Simulation summary

InP (F-43m, No. 216), substitutional Te on the P site at the In-core 30° Shockley partial, Burgers vector 1/6⟨112⟩, line along ⟨110⟩, glide plane (111), core structure: glide set, with its core atoms paired along the line, one defect per 16.7 Å of line by DFT-r2SCAN -> distance between tellurium and its closest atom in the bulk, charge +1 2.86 Å, net charge on the tellurium atom from Löwdin population analysis, for the bulk defect with total charge +1 0.07 e